Crystal & Symmetry & Method & Shear modulus G [GPa] & Elastic modulus [GPa] & Negative ratio of transverse to axial strain & ρ_calc [g cm⁻³] & Bulk modulus [GPa] & Universal anisotropy index A^U \\
\hline
C11H17N5S2 & P-1 & r²SCAN+rVV10 & 4.7 & 12.5 & 0.33 & 1.42 & 11.8 & 3.8 \\
Ru3NiSc2 & R-3m & DFT-r2SCAN & 65.9 & 177 & 0.35 & 8.09 & 191 & 0.61 \\